r2SCAN run on Pt2FeV (P4/mmm, no. 123) finished: absorption cross section per particle volume (C_abs/V) for a small sphere immersed in water, 400 to 700 nm = 10 μm²/μm³, absorption cross section per particle volume (C_abs/V) for a small sphere immersed in water, 700 to 1350 nm = 3.4 μm²/μm³
r2SCAN run on Y3NiAl3Si2 (P-62m) finished: absorption cross section per particle volume (C_abs/V) for a small sphere immersed in water, 400 to 700 nm = 11 μm²/μm³, absorption cross section per particle volume (C_abs/V) for a small sphere immersed in water, 700 to 1350 nm = 4.3 μm²/μm³
r2SCAN run on Pt2SrSi2 (P4/nmm, no. 129) finished: absorption cross section per particle volume (C_abs/V) for a small sphere immersed in water, 400 to 700 nm = 30 μm²/μm³, absorption cross section per particle volume (C_abs/V) for a small sphere immersed in water, 700 to 1350 nm = 4.8 μm²/μm³
r2SCAN+rVV10 run on HfBaSe3 (C222_1, no. 20) finished: absorption cross section per particle volume (C_abs/V) for a small sphere immersed in water, 400 to 700 nm = 6.4 μm²/μm³, absorption cross section per particle volume (C_abs/V) for a small sphere immersed in water, 700 to 1350 nm = 4.8 μm²/μm³